First-principles data

With HSE06 ΔSCF on r2SCAN+rVV10 geometries, we obtain for a C atom (bonded to 3 H and C; C-C 1.52 Å; one of 2 alike) of intact adsorbed Hf(NEtMe)4 on OH-terminated amorphous SiO₂ (4.1 OH nm⁻²) (adsorbate coverage of 0.69 per nm²) (remark: its lab check passed, but had no case like this; one small patch, and a learned potential made the glass; the surface is metastable, as it has a lower form; at best metastable, as a reacted form is lower) a C 1s binding energy (referenced to the vacuum level of the adsorbate-free surface, calibrated to one measured line) of 289.83 eV.